At the hybrid DFT (HSE06) level, Mg on Si's site next to Ti on Si's site in 4H-SiC (space group P63mc) (4H polytype, charge 0, spin 1, on the quasi-cubic site of Si and the quasi-cubic site of Si, about C1 symmetry, nucleus: C with 3 Si at 1.84 to 1.87 Å and 1 Mg at 2.14 Å, 3.5 Å from the atom with the most spin) (remark: the ground state is unsure) shows a smallest-magnitude principal component of the carbon-13 HFC tensor of -2.45 MHz, an intermediate-magnitude principal value of the ¹³C hyperfine tensor of -3.37 MHz, an A(¹³C) principal value (largest in magnitude) of 63.4 MHz and a core contribution to A_iso(¹³C) of -25.8 MHz.
According to hybrid DFT (HSE06), a Si(C)-Cᵢ pair in diamond (carbon) (charge +1, spin 1/2, about Cs symmetry, nucleus: C with 3 C at 1.52 to 1.53 Å and 1 Si at 1.76 Å, 4.04 Å from the atom with the most spin) has a smallest-magnitude principal component of the carbon-13 HFC tensor of 16.8 MHz, an intermediate-magnitude principal value of the ¹³C hyperfine tensor of 16.8 MHz, an A(¹³C) principal value (largest in magnitude) of 25.5 MHz and a core contribution to A_iso(¹³C) of -2.63 MHz.